orthorhombic La4Ag3Au (Pmm2) by DFT-r2SCAN => D(E_F) 0.70 per eV per atom